Compound, Symmetry, System, Theory, Remark, Result
*AlClF → *AlCl + *F on RuAl(100) (Al-terminated), -, -, rev-vdW-DF2, this method missed its lab check, activation barrier from the adsorbed reactant 0.63 eV
SiO2 on Si0.75Ge0.25(001) strained to Si, -, O atom (bonded to 2 Si at 1.65 Å with an angle of 147°; 4.2 Å from the defect's centre; 0.2 Å into the Si0.75Ge0.25 from the interface) at interstitial H (charge -1; 0.2 Å into the amorphous SiO2 from the interface) in a stack, HSE06 ΔSCF, atoms' shifts narrowly missed their lab check; one small model of the interface; the alloy is an ordered stand-in, core-level O 1s binding-energy shift (relative to the same atom without the defect) -0.39 eV
the gas-phase dissociation SiH2(NH2)2 → SiH(NH2)2 + H, -, -, CCSD(T)//ωB97X-D3(BJ), not checked against measurements, bond dissociation energy at 0 K 3.98 eV
adsorbate-free W(110), -, "Ru atom (bonded to 6 C, and to 3 W of the surface) of intact adsorbed RuCp2, surface coverage 0.88 nm⁻²", r²SCAN on r²SCAN+rVV10 geometries, "partly dissociated, with a bond stretched by over 18%", "Bader charge of Ru (ground state) 0.12 e; Bader charge of Ru (with the core hole, counting its charge) -0.16 e; adsorbate's gain of Bader electrons with the core hole (which overstates the charge transfer) 0.96"
an isolated pair of neutral Zr and I atoms, -, "lowest electronic state found, the interaction energy over the bare nuclei's repulsion", scalar-relativistic r²SCAN, not checked against measurements, screening function (0.8 Å apart) 0.0163; screening function (0.9 Å apart) 0.0116; screening function (1 Å apart) 0.00859
"Ge(111), with one Cl on each top Ge atom", -, "etch step (*Ge)3GeCl + MeOH(g) → (*Ge)3Ge(OCH3) + HCl(g) (MeOH replacing Cl), 1.25 nm² cell", rev-vdW-DF2//r²SCAN+rVV10, r2SCAN+rVV10 missed its lab check on barriers, "activation barrier (from the adsorbed state) 0.99 eV; transition-state energy (relative to the separated reactants) 0.81 eV; reverse barrier (from the adsorbed products) 0.55 eV; overall barrier (largest rise from any state to a later one, desorption included) 0.99 eV"
gaseous SiF(OH), -, name: fluoro(hydroxo)silicon, binary-encounter-Bethe (BEB) theory on Hartree-Fock orbitals with an ωB97M-V threshold, not checked against measurements, peak total electron-impact ionization cross section 5.34 Å²; electron energy at the peak of the ionization cross section 88 eV
"HfO2 (Pbcn, SG 60)", -, "in-plane lattice fixed to the polar phase's (001) plane at -1% biaxial strain, most stable orientation of this phase", r²SCAN+rVV10, -, mean Bader charge of Hf 2.74 e; mean Bader charge of O -1.37 e
β-Si3N4(0001) with 6.0 NH2 and 6.0 NH per nm², -, "intact adsorbed AlEt3, coverage 0.67 per nm²", r²SCAN on r²SCAN+rVV10 geometries, -, shift of the vacuum level by the adsorbate (relative to the adsorbate-free surface) 1.04 eV
otherwise H-covered 4H-SiC(0001), -, "reaction SiH2Cl2(g) → SiHCl2* + H* (dissociative adsorption) at two neighbouring top atoms (bare Si and bare Si), cell cross-section 0.98 nm² parallel to the surface", HSE06-D3(BJ)//r²SCAN+rVV10, not checked against measurements; its electronic state is in doubt, reaction energy (from the separated reactants to the product) -3.24 eV
rhombohedral MoS2, -, N_i defect, r²SCAN+rVV10, -, Bader charge of the N atom (defect charge +1) -1.43 e; Bader charge of the N atom (defect charge 0) -1.40 e; Bader charge of the N atom (defect charge -1) -1.36 e
product complex of the gas-phase reaction Al(CH3CH(CH3)O)(CH3)2 + Si(OOH)(OSiH3)3 → Al(OOSi(OSiH3)3)(CH3)2 + CH3CH(CH3)OH, -, singlet; second reactant: a molecular model of a hydroperoxide; surface modeled: silica, ωB97M-V//ωB97X-D3(BJ), not checked against measurements, enthalpy at 298 K relative to the separated reactants -131.4 kJ/mol
amorphous indium gallium zinc oxide with an atomic ratio of In:Ga:Zn = 1:3:2, -, "Zn atom (neighbours O at 1.90, 1.94, 2.02, 2.30 and 2.39 Å; nearest metal In at 2.80 Å; 2.41 Å from the defect) at an O vacancy (charge +2; the missing O was bonded to 1 In, 1 Ga and 1 Zn; nearest metals In at 2.4 Å, Zn at 2.4 Å, Ga at 3.2 Å, Ga at 3.3 Å and In at 3.4 Å)", HSE06 ΔSCF on r²SCAN geometries, "not checked against measurements; a learned potential made the glass; includes a lasting rearrangement of the glass; without the cell's charged background, about 0.2 eV higher per unit of positive charge", core-level Zn 2p binding-energy shift (relative to its element's mean in the defect-free film) 0.44 eV
In-Ga-O in the amorphous phase (In:Ga at. ratio 1:1), -, "O atom (bonded to 1 In and 2 Ga; 3.16 Å from the defect) at an O vacancy (charge +2; the missing O was bonded to 1 In and 2 Ga; nearest metals Ga at 1.9 Å, In at 2.5 Å, Ga at 2.7 Å, In at 3.4 Å and Ga at 3.5 Å)", r2SCAN, "not checked against measurements; a learned potential made the glass; includes a lasting rearrangement of the glass; without the cell's charged background, about 0.2 eV higher per unit of positive charge; with the core hole its sign may differ", initial-state O 1s binding-energy shift (relative to its element's mean in the defect-free film) -0.01 eV; initial-state O 1s binding-energy shift (relative to the same atom without the defect) -0.15 eV
unsupported (110) nanosheet comprising 12 cationic layers of t-ZrO2 (P42/nmc), -, "indices in the a, b, c = 3.6, 3.6, 5.2 Å setting, adsorbate-free", r²SCAN+rVV10, not checked against measurements; it may have no barrier to the lower form; only metastable; the k-mesh can miss a band edge, ionisation energy (mean of both faces) 7.46 eV; electron affinity (mean of both faces) 3.56 eV; calculated band gap (counting any surface states) 3.90 eV
the aqueous cleavage of the Si-Si bond of Si(OH)3-SiH3 (a cluster model of silicon) by water (helped by F⁻), -, "3 further explicit waters, etchant at 1 mol/L, associative path", LC-ωPBE-D3(BJ)/SMD//B3LYP-D4, this method missed its lab check, "Gibbs energy of the reactant complex relative to the separated reactants (25 °C) 11.3 kJ/mol; Gibbs energy of the first transition state relative to the separated reactants (Si-O forms, 25 °C) 63.7 kJ/mol; Gibbs energy of the first intermediate relative to the separated reactants (adduct, 25 °C) 61.6 kJ/mol; Gibbs energy of the second transition state relative to the separated reactants (Si-Si breaks and H transfer, 25 °C) 89.8 kJ/mol; Gibbs energy of the second intermediate relative to the separated reactants (with the bond broken and a new group on the center, 25 °C) 58.2 kJ/mol; Gibbs energy of the third transition state relative to the separated reactants (3 H transfers, 25 °C) 54.1 kJ/mol"
gas-phase reaction BMe2(NH2) → BMe(NH2) + Me, -, -, CCSD(T)//PBE0-D3(BJ), not checked against measurements, bond dissociation enthalpy at 298 K 431.0 kJ/mol
HfO2:Mg (3.12 cat%) in the monoclinic P21/c phase with compensating V_O on 1.56% of sites, -, "epitaxially strained to the (001) plane of the polar phase at -3% biaxial strain, in its own lowest-energy orientation, single Hf31MgO63 SQS", r²SCAN+rVV10, -, effective coordination number of Mg 5.7; mean bond length of Mg 2.082 Å; effective coordination number of Hf 6.5; mean bond length of Hf 2.095 Å; effective coordination number of O 3.4; mean bond length of O 2.095 Å
substitutional N at the O site in a-InGaZnO with In:Ga:Zn = 2:3:1, -, at an O site with original Ga–O bonds of 1.94 and 2.06 Å and In–O bonds of 2.23 and 2.37 Å, DD-PBE0, "a learned potential made the glass; not checked against measurements, and a related check on crystals missed; a single hole may be bound too weakly; one site in one model", effective correlation energy U -1.05 eV
β-Ga2O3, C2/m, "V_Ga defect, at the Ga site with 4 O neighbors (average distance 1.84 Å), spin moment 1 μB in the -2 charge state and 0 μB in the -3 charge state, with the -3 charge state in a metastable structure", DD-r²SCAN, one charge is never the lowest (negative U); an unsure charge correction, mass-weighted displacement ΔQ between the charge states (-2/-3) 2.47 amu^½ Å; largest displacement of an atom between the charge states (-2/-3) 0.18 Å
InCu4Mg, F-43m, geometry optimized at the r²SCAN level, r2SCAN, -, mean Fermi velocity 8.25 ×10⁵ m/s
"InGaZnO4 (amorphous, low density, 5.24 g/cm³)", -, "Zn atom (bonded to 4 O; 2.16 Å from the defect) at an O vacancy holding one H (charge -1; as H on metal; the missing O was bonded to 2 In and 1 Zn; nearest metals In at 1.6 Å, In at 1.8 Å, Zn at 2.2 Å, Zn at 2.6 Å and In at 3.4 Å)", LAK on r²SCAN geometries, "such values missed their lab check; a learned potential made the glass; metals trap two of the electrons, and in HSE06 such forms are almost never as stable as charge +1; the sign means little, as η is near 1", quadrupole coupling C_Q of ⁶⁷Zn -19.9 MHz
amorphous In-Ga-Zn oxide (In:Ga:Zn = 2:1:2), -, "Zn atom (bonded to 5 O; 3.66 Å from the defect) at an O vacancy holding two H (charge 0; as two H on metals; the missing O was bonded to 2 In, 1 Ga and 1 Zn; nearest metals Zn at 1.9 Å, In at 2.2 Å, Ga at 2.3 Å, In at 2.6 Å and Zn at 3.1 Å)", r2SCAN, such values missed their lab check; a learned potential made the glass; includes a lasting rearrangement of the glass, quadrupole coupling C_Q of ⁶⁷Zn 20.4 MHz; field-gradient asymmetry η 0.46
clean GaAs(110), -, "O atom (bonded to H and C, and to Ga of the surface) of intact adsorbed EtOH, surface coverage 0.74 nm⁻²", HSE06 ΔSCF on r²SCAN+rVV10 geometries, not checked against measurements, core-level O 1s binding-energy shift (relative to O bonded to H and C in gaseous EtOH) -0.36 eV